First-principles data

Calculations on Cu occupying the Ni sublattice at the Σ9 (221)[1-10] symmetric tilt boundary of CsCl-structured NiAl (1.35 at/nm² of solute) with r2SCAN meta-GGA (remark: a lower structure may exist) yield a d_min(Cu-Ni) of 2.39 angstrom, a d_min(Cu-Al) of 2.42 angstrom, a Bader charge qB of the Cu impurity of -1.25 e and a GB expansion along the plane normal, referenced to the clean GB of 0.02 angstrom.